Computed values

We ran r²SCAN on vacancy-assisted La migration in RuTi in Pm3̄m (starting pair La_Ru–V_Ru, lowest pair with La at Ti's site, elemental or spontaneous-vacancy rich limits, no competing compounds) (remark: this method missed its lab check; a structure wasn't relaxed in its final electronic state; may not be converged with the cell's size; an upper bound; diffusion in real samples may be far faster) and found that its activation energy of diffusion with equilibrium vacancies, Ru-rich is 6.08 eV and its activation energy of diffusion with equilibrium vacancies, Ti-rich is 4.39 eV.

We ran harmonic transition-state theory on RPBE//rev-vdW-DF2 on the reaction Rh(C2H4)2(Cp)* → Rh(cyclo[CCHCHCHCH])(C2H4)2* + H* on Rh(100) (remark: the barrier may be far too high, as the path may not begin at the reactant's lowest pose) and found that its common logarithm of the reaction probability per molecule striking the surface from the gas at 300 °C is -2.7.

We ran LDA on polar orthorhombic HfO₂ (space group Pca2_1) with 3.12% of the cations replaced by Si and 3.12% by Sn (mechanically free, single SQS configuration Hf₃₀SiSnO₆₄, uniform polarization flip, spacer layers turn polar and polar layers turn into spacers) (remark: not checked against measurements; another path to the same state is lower) and found that its ferroelectric switching barrier is 91.0 meV per formula unit.

When a Hf atom (in C6H18HfN3; bonded to 3 N, and to Ge of the surface) of the adsorbed product of the step Ge-H* + Hf(NMe2)4 → Ge-Hf(NMe2)3* + HNMe2 on Ge(111), with one H on each top Ge atom (coverage 0.80 per nm²) is calculated with HSE06 ΔSCF on r2SCAN+rVV10 geometries (remark: not checked against measurements; the product may have lower forms; less sure, as electrons probably drifted into a level that the hole pulls down; less sure for a transition metal in a compound), the Hf 4f7/2 binding energy shift relative to Hf bonded to 4 N in gas-phase Hf(NMe2)4 is -0.05 eV.

When the ligand transfer F* + BCl3 → Cl* + BFCl2, which hands Cl to a top Ga atom (originally bonded to 5 F; already with 1 Cl in place of as many F) on GaF3(01-12) at its fivefold site (2.01 nm² cell) is calculated with r2SCAN+rVV10 (remark: other bonds change too; the ligand ends on another atom), the zero-point vibrational energy correction to the overall reaction energy, separated reactants to separated products is 0.02 eV.

When the etch step (*O)3Si(OSi(CH3)3) + HF(g) + HF(g) → (*O)3SiF + HF(g) + Si(CH3)3(OH)(g) (HF replacing OSi(CH3)3, with a second HF as the proton's relay) on a-SiO₂ slab with a trimethylsilyloxy surface density of 2.1/nm² and a surface OH density of 2.1/nm² (at the Si atom initially coordinated to four O atoms at 1.59, 1.61, 1.65 and 1.65 Å, breaking the 1.59 Å bond, 1.45 nm² supercell) is calculated with HSE06-D3(BJ)//r2SCAN+rVV10 (remark: one patch of a glass that a learned potential made; one site of one small amorphous model), the theoretical HOMO–LUMO gap of the thin slab before the step, including surface states is 6.50 eV, the highest occupied level of the slab relative to the vacuum level before reaction is -7.68 eV, the E_LUMO (slab, before reaction, vs. vacuum) is -1.18 eV and the theoretical thin-slab bandgap (transition state, surface states included) is 6.65 eV.

When the reaction Mo((CH3)3CN)2Cl2* → Mo((CH3)3CN)2Cl* + Cl* on Mo(110) precovered with 24.0 B per nm² (1.75 nm² cell) is calculated with rev-vdW-DF2 (remark: this method missed its lab check on clean surfaces' barriers; the barrier may be far too high, as the path may not begin at the reactant's lowest pose; the search may have missed a lower arrangement of the layer; no saddle was found on the path), the top of the proposed energy profile, with the gas-phase reactant as the zero of energy is -2.50 eV.

When Mg at the B position neighboring Mg at the B position (Mg_{B}–Mg_{B}) in c-boron nitride (most favourable atomic arrangement for each defect charge) is calculated with HSE06 (remark: the pair may not be bound; not checked against measurements), the (-/2-) level relative to the valence band maximum is 1.88 eV, the pressure coefficient of the energy separation from the VBM up to the (-1/-2) level is 4 meV/GPa and the pressure coefficient of the (-1/-2) transition level relative to the conduction band, as depth below the CBM is -1 meV/GPa.

We ran PBEsol on HSE06 geometries on N at the O position neighboring Al at the Si position (N_{O}–Al_{Si}) in zircon (ZrSiO₄) (charge +3, spin 1/2, about C1 symmetry, nucleus: Zr with 8 O at 2.08 to 2.65 Å, 3.44 Å from the atom with the most spin) (remark: the isotropic part lacks core polarization) and found that its ⁹¹Zr anisotropic hyperfine coupling constant b (A∥ = a + 2b) is -2.21 MHz.

When P-site O in the core of the 90° P-core Shockley partial in indium monophosphide (InP) in F4̄3m (Burgers vector 1/6⟨112⟩, line along ⟨110⟩, glide plane (111), core structure: glide set, with the double-period reconstruction, one defect per 16.7 Å of line) is calculated with r²SCAN, the distance between oxygen and its closest atom in the bulk, charge +1 is 2.35 angstrom and the net charge on the oxygen atom from Löwdin population analysis, for the bulk defect with total charge +1 is -0.72 e.

When Zr at the Hf position neighboring Mg at the Hf position (Zr_{Hf}–Mg_{Hf}) in monoclinic hafnium(IV) oxide (charge -1, spin 1/2, about C1 symmetry, nucleus: O with 3 Hf at 2.03 to 2.16 Å, 2.82 Å from the atom with the most spin) is calculated with r2SCAN on HSE06 geometries (remark: this charge is never the stable one; in a test radical the isotropic part was over 25% off the all-electron value), the ¹⁷O A_iso is -8.76 MHz and the ¹⁷O dipolar hyperfine coupling T (A∥ = a_iso + 2T) is -8.41 MHz.

When the band of the rock of CH3 bonded to N (the lower in wavenumber of 2 such; 2 modes per cell) at the reacting site before the step N-Hf(NH2)(NEtMe)2* + NH3 → N-Hf(NH2)2(NEtMe)* + HNEtMe (earlier: Hf(NEtMe)4 binds at N-H and loses NEtMe as HNEtMe, then NH3 replaces the grafted group's NEtMe with NH2, releasing HNEtMe) on β-Si₃N₄(0001) surface terminated with 6.0 NH₂ and 6.0 NH per nm² (slab model with a cell area of 1.5 nm²) is calculated with rev-vdW-DF2 (remark: not checked against measurements), the IR intensity per cell with the field normal to the surface is 1.0 km/mol.